amorphous InGaZnO4, Zn atom (bonded to 4 O; 3.92 Å from the defect) at an O vacancy (charge 0; the missing O was bonded to 2 In and 1 Zn; nearest metals In at 1.8 Å, In at 1.8 Å, Zn at 2.9 Å, Zn at 3.4 Å and Ga at 3.6 Å) / DFT (r2SCAN) (remark: not checked against measurements; a learned potential made the glass; with the core hole its sign may differ) / Zn 1s binding energy shift in the initial-state approximation, relative to the Zn mean in the pristine film: -0.09 eV / change in the atom's initial-state Zn 1s binding energy on introducing the defect: -0.11 eV